Calculated properties

crystal & space group & functional & result & expt. \\
\hline
orthorhombic Zr$_4$CdIn$_2$ & Cmmm & DFT-r2SCAN & mass density 7.64 g/cc; E$_{coh}$ 4.40 eV per atom; DOS at E$_F$ 0.61 per eV per atom & - \\
CrI3 & C2/m & r2SCAN+rVV10 fit to orders, Monte Carlo & T$_C$ (energy-mapping method) 56 K & CrI3 (phase not stated): Curie temperature = 45 K (2D thin layers) \\
Y2O2Se & P-3m1 & DFT-HSE06 & theoretical direct gap E$_g$^dir 3.40 eV & - \\
monoclinic NaMnTe$_2$ & Pc & DFT-r2SCAN & mass density 4.48 g/cc; E$_{coh}$ 2.80 eV per atom; DOS at E$_F$ 0.175 per eV per atom & NaMnTe2 (P3m1): density = 4.068 g/cm³ (single crystal, X-ray density, single-crystal X-ray diffraction) \\